rhombohedral Pb5 Se1 Te4 in R-3m, -4.5% [11-20] uniaxial strain | LAK | electron effective mass m* 0.15 m₀
orthorhombic Ni1 Pt1 V1 in Pmmm | MACE-MPA-0 (machine-learned potential) | lowest zone-center optical phonon frequency (negative if imaginary) 70.39 cm-1